Calculated properties

Task: estimate the r2SCAN ΔSCF on r2SCAN+rVV10 geometries result for a surface O atom (bonded to H and 3 Y; 0.2 Å above the adsorbate-free surface's top heavy atom) beside reacted hexafluoroacetylacetone (enol) (split into C5HF6O2 (on Y) and H (on O)) on clean bixbyite Y2O3(111) surface (0.52 nm⁻² coverage) (remark: its lab check passed, but had no case like this; other products may be lower).
Answer: binding energy Eb of the oxygen 1s level with respect to the vacuum level of the surface without adsorbates (calibrated to one measured line) 536.54 eV, O 1s BE shift from the substrate signal 2.73 eV, O 1s initial-state shift vs. the substrate line 1.37 eV and final-state (screening) contribution to the O 1s binding energy shift from the substrate line 1.36 eV

Q: What does optB88-vdW//rev-vdW-DF2 give for the dissociation of adsorbed CH3CH(CH3)OH into adsorbed CH3CH(CH3)O and H on F-precovered Ru(0001) (11.8 F atoms per nm²) (in-plane cell area 1.02 nm²) (remark: the same calculation in rev-vdW-DF2 missed its lab check on clean surfaces' barriers)?
A: The activation energy from the adsorbed reactant is 2.18 eV, the transition-state level on the energy profile, with the gas-phase reactant as zero is 0.50 eV and the transition-state energy relative to that on the clean surface, both referenced to the gas phase is 0.72 eV.

Q: What does r2SCAN give for C diffusion along the Σ9 (114)[1-10] STGB in fcc Ir (remark: this method missed its lab check)?
A: The interstitial C Em ∥ [1-10] is 0.77 eV and the interstitial C Em ∥ [22-1] is 2.33 eV.

Task: estimate the harmonic transition-state theory on RPBE//rev-vdW-DF2 result for the reaction RuCp2* → Ru(cyclo[CCHCHCHCH])(Cp)* + H* on Al-terminated RuAl(100) precovered with 3.1 CH3CH(CH2)CH3 per nm² (in-plane cell area 1.61 nm²) (remark: the saddle has no imaginary mode on a rigid slab; may be too fast, as any rise to the separated fragments isn't counted; the reactant is unbound in this method, so this means little).
Answer: base-10 logarithm of the forward reaction rate constant in s⁻¹ at 200 °C -7.0, base-10 logarithm of the forward reaction rate constant in s⁻¹ at 300 °C -3.7 and base-10 logarithm of the forward reaction rate constant in s⁻¹ at 400 °C -1.3

Q: What does HSE06 give for Au on Ce's site in ceria (CeO2) (remark: spin-orbit coupling matters here, and is left out; less sure for a partly filled d or f shell; r2SCAN misplaces the host's 4f levels; the host's gap may be too narrow)?
A: The E(+1/-1) - E_VBM is 1.03 eV and the E_CBM - E(+1/-1) is 2.59 eV.

Q: What does PBEsol on HSE06 geometries give for Cd on Ga's site next to Mg on Ga's site in wurtzite GaN in P63mc (charge 0, spin 1, about Cs symmetry, nucleus: Ga with 4 N at 1.92 to 1.95 Å, 3.82 Å from the atom with the most spin, mean of 2 alike) (remark: the isotropic part lacks core polarization)?
A: The gallium-69 contact hyperfine constant is -12.6 MHz and the dipolar hyperfine coupling T(⁶⁹Ga) (A∥ = A_iso + 2T) is 1.02 MHz.

Q: What does r2SCAN give for an O atom (bonded to 2 In and 2 Zn; 3.07 Å from the defect) at an O vacancy with one H 3.7 Å away (charge +1; as H on metal; the missing O was bonded to 3 In and 1 Zn; the metals nearest to the vacant site are Zn at 1.6 Å, In at 2.1 Å, In at 2.6 Å, Zn at 3.0 Å and In at 3.0 Å) in non-crystalline In–Ga–Zn oxide with [In]:[Ga]:[Zn] = 5:1:3 (remark: not checked against measurements; a learned potential made the glass; without the cell's charged background, about 0.2 eV higher per unit of positive charge; with the core hole its sign may differ)?
A: The O 1s binding energy shift in the initial-state approximation, relative to the O mean in the pristine film is -0.30 eV and the initial-state O 1s core-level binding energy shift relative to the same atom in the defect-free structure is -0.28 eV.

Q: What does HSE06 on r2SCAN geometries give for an O atom (bonded to 3 Ga; 2.81 Å from the defect) at an O vacancy (charge +2; the missing O was bonded to 2 Ga and 1 Zn; nearest metals Zn at 2.2 Å, Ga at 2.7 Å, Ga at 3.3 Å, Ga at 3.5 Å and Zn at 3.5 Å) in non-crystalline Ga-Zn oxide of metal composition Ga:Zn = 2:1 (remark: such values missed their lab check; a learned potential made the glass)?
A: The ¹⁷O QCC (C_Q) is 6.27 MHz.

Q: What does ωB97M-V/C-PCM//B3LYP-D4 give for HF-mediated Hf–O bond scission in the HfO2 model cluster Hf(OH)3-OHf(OH)3 in water (4 added explicit waters, c(etchant) = 1 mol/L, via initial addition of the new group to the metal) (remark: this method missed its lab check; the metal has fewer neighbors than in many solids, so may react far more easily than its film; the metal may hold too few waters; ωB97M-V's barriers on metals are below measured ones; forms with a further bridge, which can be much lower, were left out)?
A: The ΔG‡(25 °C, largest rise from reactants or any earlier minimum) is 67.7 kJ mol⁻¹ and the lg(k/s⁻¹) per bond from Eyring theory at 25 °C and c(etchant) = 1 mol/L is 0.9.

Q: What does PBEsol on HSE06 geometries give for the complex formed by a F atom occupying an O lattice site and a F atom occupying an O lattice site (F_O–F_O) in θ-Al2O3 in C2/m, #12 (charge +1, spin 1/2, on the O site with 3 Al at a mean 1.83 Å and the O site with 3 Al at a mean 1.79 Å, about C1 symmetry, nucleus: Al with 3 O at 1.75 to 1.80 Å and 1 F at 1.98 Å, 2.71 Å from the atom with the most spin) (remark: this charge is never the stable one; the isotropic part lacks core polarization)?
A: The ²⁷Al isotropic hyperfine coupling constant is 365 MHz and the ²⁷Al anisotropic hyperfine constant b (A∥ = a + 2b) is 19.9 MHz.

Q: What does r2SCAN on HSE06 geometries give for C on N's site next to C on N's site in wurtzite AlN in P63mc (charge +1, spin 1/2, about Cs symmetry, nucleus: Al with 4 N at 1.88 to 1.90 Å, 4.92 Å from the atom with the most spin, mean of 2 alike) (remark: this charge is never the stable one; the isotropic part lacks core polarization)?
A: The ²⁷Al isotropic hyperfine coupling constant is 5.42 MHz and the ²⁷Al anisotropic hyperfine constant b (A∥ = a + 2b) is 0.74 MHz.

Q: What does r2SCAN give for an O atom (bonded to 1 In and 2 Ga; 3.45 Å from the defect) at interstitial H (charge -1; as a hydroxyl; nearest metals Zn at 2.5 Å, In at 2.5 Å, Zn at 2.5 Å, In at 2.6 Å and Zn at 2.6 Å) in a-InGaZnO4 (cooling rate 3 K/ps) (remark: such values missed their lab check; a learned potential made the glass; it may ionize in a larger cell; metals trap two of the electrons, and in HSE06 such forms are almost never as stable as charge +1; includes a lasting rearrangement of the glass)?
A: The ¹⁷O QCC (C_Q) is 4.99 MHz and the ηQ is 0.88.

Task: estimate the rev-vdW-DF2 result for CH2CHC adsorbed on Si-terminated Mo5Si3(110).
Answer: q_ads (Bader) -1.72 e, adsorption-induced work function shift Δφ for a surface area of 1.01 nm² per adsorbate -0.34 eV and harmonic ν_max of the adsorbate 3008 cm⁻¹

Task: estimate the optB88-vdW//rev-vdW-DF2 result for atomic C adsorbed on Al-terminated Ni2Al3(10-11) (remark: the same calculation in rev-vdW-DF2 missed its lab check).
Answer: ΔEf [CH4(g)/H2(g) reference] 0.99 eV

Q: What does binary-encounter-Bethe (BEB) theory on G0W0 levels//ωB97X-D3(BJ) give for gaseous GaF3(PMe3) (name: trifluoro(trimethylphosphine)gallium) (remark: not checked against measurements)?
A: The total electron impact ionisation cross-section at 100 eV is 18.1 Å², the total electron impact ionisation cross-section at 200 eV is 15.4 Å², the total electron impact ionisation cross-section at 500 eV is 9.73 Å² and the total electron impact ionisation cross-section at 1000 eV is 6.12 Å².

Task: estimate the r2SCAN result for C hopping between interstitial positions in Si2V in P6222, #180 (highest-energy transition state of (001) in-plane migration, C with 2 Si and 2 V neighbors).
Answer: partial charge on carbon from Bader analysis -2.04 e and volume of the C atom's Bader basin 11.2 Å^3

Task: estimate the rev-vdW-DF2 result for CHCHCCHCHCHCC/Rh(100).
Answer: shortest C–Rh bond length between adsorbate and surface 1.96 Å and longest intra-adsorbate C-C bond length 1.46 Å

Q: What does PW6B95-D3(BJ)//ωB97X-D3(BJ) give for the gas-phase protolysis W(OH)Cl4 + H2O → W(OH)2Cl3 + HCl (remark: the same calculation in ωB97M-V missed its lab check on activation energies; strong spin-orbit coupling is left out)?
A: The H(TS) − H(separated reactants) at 298 K on the doublet (S = 1/2) surface is 3.1 kJ mol⁻¹.

Task: estimate the DD-PBE0 on HSE06 geometries result for the complex formed by a F atom occupying an O lattice site and an Al atom occupying a La lattice site (F_O–Al_La) in hexagonal La2O3 (charge 0, spin 1/2, on the O site with 6 La at a mean 2.73 Å, about C1 symmetry, nucleus: La with 7 O at 2.33 to 2.87 Å, 3.7 Å from the atom with the most spin) (remark: the cell is far too small for this state; the isotropic part lacks core polarization).
Answer: isotropic part of the ¹³⁹La hyperfine tensor 35.8 MHz and lanthanum-139 axial hyperfine parameter b (with A∥ = a + 2b) 5.37 MHz

Task: estimate the r2SCAN on HSE06 geometries result for Mg on Si's site next to Ti on Si's site in 4H-SiC in P63mc (4H polytype, charge 0, spin 1, on the quasi-cubic site of Si and the quasi-cubic site of Si, about C1 symmetry, nucleus: C with 3 Si at 1.84 to 1.87 Å and 1 Mg at 2.14 Å, 3.5 Å from the atom with the most spin) (remark: the ground state is unsure).
Answer: local spin population from Voronoi analysis 0.413 electrons

Task: estimate the optB86b-vdW on r2SCAN geometries result for vacancy-mediated Pt diffusion in IrO2 in P42/mnm, #136 (on the Ir sublattice, in a pair with one Ir vacancy) (remark: not checked against measurements; a structure wasn't relaxed in its final electronic state).
Answer: Eb(solute–vacancy), with Eb > 0 for attraction 0.08 eV

Task: estimate the r2SCAN result for P on Si's site next to P on Si's site in Si2N2O in Cmc21 (in its lowest form at each charge) (remark: the pair may not be bound; not checked against measurements).
Answer: relaxation volume in charge state +2 with the Fermi level at the valence band maximum -16.3 Å^3, relaxation volume of the defect with charge +2, electron chemical potential at the CBM 5.0 Å^3, biaxial strain coefficient of the formation energy ((001) plane, tensile strain positive) in charge state +2, Fermi energy at the valence-band maximum 247 meV/% and formation energy change per unit tensile strain under [100] uniaxial stress, q = +2, EF at the valence band maximum 114 meV/%

Task: estimate the PBEsol on r2SCAN geometries result for vacancy-mediated Y diffusion in RuSi in Pm-3m, #221 (substitutional on the Ru site, paired with a Ru vacancy, chemical potentials limited by the elemental phases or spontaneous vacancy formation, competing compounds neglected) (remark: the same calculation in r2SCAN missed its lab check; may not be converged with the cell's size; an upper bound; diffusion in real samples may be far faster).
Answer: diffusion activation energy at the equilibrium vacancy concentration under Ru-rich conditions 4.37 eV and diffusion activation energy at the equilibrium vacancy concentration under Si-rich conditions 3.44 eV

Task: estimate the ωB97M-V/SMD//B3LYP-D4 result for Si(NH2)3-NH2 + F⁻ in water, first intermediate of Si-N bond cleavage (cluster model of silicon nitride) (1 further explicit water, etchant at 1 mol/L, associative path; at this point: adduct).
Answer: Si-N Wiberg bond order (bond to the leaving group) 0.57, net atomic charge of the silicon centre from intrinsic atomic orbitals 1.73 e, IAO charge q(N) of the leaving atom -1.00 e and Wiberg bond index of the newly formed Si–F bond 0.41

Q: What does rev-vdW-DF2 with HSE06 band edges give for Nb on Al's site in alpha-AlF3 in R-3c (with the pure elements as reservoirs) (remark: not checked against measurements)?
A: The defect formation energy at mid-gap is 3.66 eV and the stable charge state q at midgap EF is 1 e.

Q: What does r2SCAN give for a Zn atom occupying a Nb lattice site (Zn_Nb) in NbSi2 in P6222, #180 (chemical-potential range limited by precipitation of the pure elements or by vacancies forming spontaneously, without other compounds as competing phases) (remark: not checked against measurements)?
A: The solution energy of Zn under Nb-rich conditions, relative to bulk Zn is 3.97 eV and the solution energy of Zn under Si-rich conditions, relative to bulk Zn is 2.36 eV.

Q: What does HSE06 give for a Si-site vacancy with 3 H atoms added, near the interface of SiO2 on (001) Si0.75Ge0.25 strained to Si (within Si0.75Ge0.25, 3.5 Å from interface no. 1) (remark: one site in one model)?
A: The integrated spin density in charge state -1 is 0.00 μB.

Q: What does LAK ΔSCF on r2SCAN geometries give for an O atom (neighbours Ga at 1.84 Å (which has 4 O), Ga at 1.89 Å (4 O), Zn at 2.01 Å (4 O); H at 2.19 Å; 2.19 Å from the defect) at interstitial H (charge -1; as H on metal; nearest metals In at 1.7 Å, Ga at 1.8 Å, Ga at 2.5 Å, Zn at 3.1 Å and Ga at 3.4 Å) in non-crystalline In–Ga–Zn oxide with [In]:[Ga]:[Zn] = 1:2:1 (remark: not checked against measurements; a learned potential made the glass; usually not the lowest form at this charge; includes a lasting rearrangement of the glass; without the cell's charged background, about 0.2 eV higher per unit of positive charge)?
A: The O 1s core-level binding energy shift relative to the O average in the defect-free film is -0.52 eV.

Q: What does HISS give for interstitial H near the HfO2/Si(001) interface (0.6 Å into the amorphous HfO2 from interface 2, the lower (001) face of Si against HfO2, bonded to 1 O at charge +1, bonded to 1 Si at charge -1, Fermi level at the VBM of Si, against H2 molecules) (remark: one site in one model; not checked against measurements)?
A: The E^f (q = +1) is -0.70 eV, the E^f (q = 0) is 1.25 eV and the E^f (q = -1) is 1.31 eV.

Task: estimate the RPBE ΔSCF on r2SCAN+rVV10 geometries result for a Si atom (bonded to 3 C and Cl) of intact adsorbed SiMe3Cl on bare Ta(110) (coverage 0.81 per nm²) (remark: not checked against measurements; at best metastable, as a reacted form is lower; a charge-transfer final state, so the main line may lie higher).
Answer: vacuum-referenced Si 2p3/2 binding-energy shift (work function of the adsorbate-free surface added) vs. Si bonded to 3 C and Cl in gas-phase trimethylsilyl chloride -1.01 eV

Q: What does r2SCAN give for S on a lattice site (S_Ge) in diamond-cubic Ge (most favourable atomic arrangement for each defect charge)?
A: The elastic dipole P at charge +2, Fermi level at the valence band maximum, with Pij = P δij (positive for expansion of the host) is 2.2 eV.

Task: estimate the r2SCAN result for the Mo interstitial (Mo_i) in wurtzite BeO (lowest-energy state along the hop path) (remark: the supercell may bias an open shell's anisotropy; not checked against measurements).
Answer: lowest principal value of the elastic dipole tensor for q = +2, EF = E_VBM (positive = expansive) 22.6 eV, middle principal elastic dipole moment at charge +2, Fermi level at VBM (sign convention: positive expands the crystal) 25.0 eV and elastic dipole tensor, max. principal value (q = +2, EF at VBM, > 0 for expansion) 53.7 eV